* alpha-strontium manganese trioxide (P6₃/mmc), (101̄2) face, terminated by half a plane of O, with Mn beneath, from the bulk band edges: r2SCAN+U electron affinity 3.9 eV
* CaMgGe (Pnma), (101) face, CaGe-terminated, with Ca beneath, from the bulk band edges: r2SCAN electron affinity 2.6 eV